Simulation summary

* phenakite-type FLiBe, (21$\bar{3}$1)-oriented surface, Li termination above Li and 3 F: DFT-r2SCAN surface energy γ 0.50 J/m^2
* monoclinic BaGa$_2$Si$_2$O$_8$ [C2/c, no. 15], silicon-site aluminum, at (0.14, 0.07, 0.9), Wyckoff 8f, defect E$_{form}$ minimized over allowed chemical potentials: r2SCAN with HSE06 band edges (remark: further charges may be stable) ΔH$_f$ (E$_F$ = E$_{VBM}$ + E$_g$/2) 0.98 eV
* monoclinic Zn$_4$(P$_2$S$_6$)$_3$ [C2/m, no. 12], missing phosphorus atom, crystallographic site 4i, (x, y, z) = (0.02, 0, 0.85): DFT-HSE06 (+/0) donor level above the valence band 1.49 eV, (+/0) donor level below the conduction band 1.27 eV, (0/−) acceptor level above the valence band 1.76 eV, (0/−) acceptor level below the conduction band 1.01 eV
* cubic Ga$_4$As$_3$P [P$\bar{4}$3m, no. 215], phosphorus-on-gallium antisite: r2SCAN with HSE06 band edges (2+/+) double donor level above the valence band 0.69 eV, (2+/+) double donor level below the conduction band 0.98 eV, (+/0) donor level above the valence band 0.96 eV, (+/0) donor level below the conduction band 0.70 eV, (0/−) acceptor level above the valence band 1.60 eV, (0/−) acceptor level below the conduction band 0.07 eV